First-principles data

| compound | space group | theory | result |
|---|---|---|---|
| BaCa2Sn | Cmcm | r²SCAN | elastic tensor component C11 45.0 GPa; elastic tensor component C12 14.2 GPa; elastic tensor component C13 26.0 GPa; elastic tensor component C22 44.9 GPa; elastic tensor component C23 9.2 GPa; elastic tensor component C33 26.2 GPa |
| NaSmS2 | R-3m | r²SCAN | elastic tensor component C11 109 GPa; elastic tensor component C12 28.9 GPa; elastic tensor component C13 23.6 GPa; elastic tensor component C33 64.8 GPa; elastic tensor component C44 25.4 GPa; elastic tensor component C14 3.3 GPa |
| Ni2In3 | P-3m1 | r²SCAN | elastic tensor component C11 172 GPa; elastic tensor component C12 80.7 GPa; elastic tensor component C13 66.0 GPa; elastic tensor component C33 219 GPa; elastic tensor component C44 58.8 GPa; elastic tensor component C14 2.6 GPa |
| Ca3Ni2Zn4 | C2/m | r²SCAN | elastic tensor component C46 0.2 GPa |
| Pd4AuBi | C2/m | r²SCAN | elastic tensor component C44 28.7 GPa; elastic tensor component C55 20.9 GPa; elastic tensor component C66 31.2 GPa; elastic tensor component C15 12.1 GPa; elastic tensor component C25 -15.3 GPa; elastic tensor component C35 -5.9 GPa |
| Fe12O13 | P1 | r²SCAN+U | elastic tensor component C11 266 GPa; elastic tensor component C12 113 GPa; elastic tensor component C13 115 GPa; elastic tensor component C22 241 GPa; elastic tensor component C23 119 GPa; elastic tensor component C33 259 GPa |
| Ti4Sn2CN | P-3m1 | r²SCAN | elastic tensor component C11 250 GPa; elastic tensor component C12 82.6 GPa; elastic tensor component C13 85.2 GPa; elastic tensor component C33 283 GPa; elastic tensor component C44 96.4 GPa; elastic tensor component C14 0.8 GPa |
| TaWSi | Pnma | r²SCAN | elastic tensor component C44 149 GPa; elastic tensor component C55 112 GPa; elastic tensor component C66 155 GPa |
| NdMgNi4 | F-43m | r²SCAN | elastic tensor component C11 186 GPa; elastic tensor component C12 95.8 GPa; elastic tensor component C44 62.5 GPa |
| Y2AgSn | Amm2 | r²SCAN | elastic tensor component C44 30.0 GPa; elastic tensor component C55 47.0 GPa; elastic tensor component C66 58.9 GPa |
| Mn2GeSe4 olivine | - | r²SCAN | elastic tensor component C44 22.5 GPa; elastic tensor component C55 20.4 GPa; elastic tensor component C66 22.5 GPa |
| Rh4CuGa3 | R-3m | r²SCAN | elastic tensor component C11 343 GPa; elastic tensor component C12 160 GPa; elastic tensor component C13 141 GPa; elastic tensor component C33 351 GPa; elastic tensor component C44 81.0 GPa; elastic tensor component C14 -20.3 GPa |